formula & case & functional & remark & result \\
\hline
H-covered 4H-SiC(0001) & reaction SiH2(g) + H* → SiH3* (insertion in a surface bond) at a surface Si atom, slab model with a 0.98 nm² lateral cell & r2SCAN+rVV10 & - & length of the new Si-Si bond in the product 2.53 Å; length of the new Si-H bond in the product 1.52 Å \\
Si(110) covered by a monolayer of hydrogen (one atom bound to each uppermost Si) & reaction Si-H* + Si2H6 → Si-SiH3* + SiH4, 1.25 nm² of surface per supercell & r2SCAN+rVV10 & - & length of the new Si-Si bond in the product 2.35 Å \\
clean Si0.75Ge0.25(001)-2×1, strained to the lattice of Si (−1.0%) & reaction SiH2Cl2(g) → SiHCl2* + H* (dissociative adsorption) at the two atoms of one dimer (bare Si and bare Si), 2.36 nm² cell & r2SCAN+rVV10 & one random arrangement of the alloy & length of the new Si-Si bond in the product 2.33 Å; length of the new H-Si bond in the product 1.49 Å \\
H-passivated Si(001)-(2×1) with one Ge atom immediately below the reaction site & reaction Si3H8(g) + H* → SiH3* + Si2H6(g) (exchange with a surface group; the molecule's Si atom gives one of its own H atoms to the leaving group, and takes the surface's) at a surface Si atom, slab model with a 2.36 nm² lateral cell & r2SCAN+rVV10 & - & length of the new Si-Si bond in the product 2.33 Å; length of the new Si-H bond in the product 1.49 Å \\